Computed values

Within MACE-MPA-0+D3(BJ) (machine-learned potential), Br2Cs2I4NaRh in C2/m is found to have a bulk elastic modulus of 10 GPa.
Within PBEsol, As2La3Sb in P-3m1 is found to have a bulk elastic modulus of 66 GPa.
In3Te2W in I4/mmm was studied in MACE-MPA-0 (machine-learned potential) (remark: doubtful: the cell is unstable against strain in DFT), where its bulk elastic modulus equals 41 GPa.
Within SevenNet-l3i5 (machine-learned potential), Ni3RhZr8 in P422 is found to have a bulk elastic modulus of 121 GPa.
Within PBEsol, AsGa3PSb in Cm is found to have a bulk elastic modulus of 67 GPa.
Ba5Sb2OS in P4/mmm was studied in PBEsol, where its bulk elastic modulus equals 39 GPa.
NbS4Ta5 in Cmmm was studied in rVV10, where its bulk elastic modulus equals 80 GPa.
B4NiW3 in Cm was studied in PBEsol, where its bulk elastic modulus equals 308 GPa.
AgAuInY in F-43m was studied in PET-OMAD-S (machine-learned potential), where its bulk elastic modulus equals 91 GPa.
AlW5 in P4/mmm was studied in PET-OMat-S (machine-learned potential), where its bulk elastic modulus equals 252 GPa.
BaCuIn5 in P4/mmm was studied in MACE-MPA-0 (machine-learned potential), where its bulk elastic modulus equals 37 GPa.
Within PBEsol, HfNbRuZn in I4/mmm is found to have a bulk elastic modulus of 172 GPa.
Within PBEsol, CNbRuW in P-6m2 is found to have a bulk elastic modulus of 291 GPa.
Within PBEsol, AuBaMg in P4/nmm is found to have a bulk elastic modulus of 26 GPa.
CuMo6Rh in Pm-3 was studied in PBEsol, where its bulk elastic modulus equals 270 GPa.
Within PET-OMAD-S+D3(BJ) (machine-learned potential), LiO4SbZn in I-4 is found to have a bulk elastic modulus of 48 GPa.
Within PBEsol, CsF2Fr2H in C2/m is found to have a bulk elastic modulus of 18 GPa.
Within PET-OMAD-S (machine-learned potential), M'-LuTaO4 in P2/c (remark: doubtful: this method may have relaxed the cell to another structure than the given one) is found to have a bulk elastic modulus of 123 GPa.
Within PBEsol, Ga5AlN6 in C222 is found to have a bulk elastic modulus of 190 GPa.
Within PBEsol, Nb3Ni8V in Immm (remark: doubtful: it relaxed to a cell whose proportions differ from the given one's by over 8%) is found to have a bulk elastic modulus of 224 GPa.
Within PET-OMAD-S (machine-learned potential), SrLaRu2Ge2 in P4mm is found to have a bulk elastic modulus of 58 GPa.
Y2InGa in Amm2 was studied in PBEsol, where its bulk elastic modulus equals 68 GPa.
CdPt2Sc in I-4m2 was studied in PBEsol, where its bulk elastic modulus equals 165 GPa.
InPd3Pt4 in I4/mmm was studied in SevenNet-0 (machine-learned potential), where its bulk elastic modulus equals 194 GPa.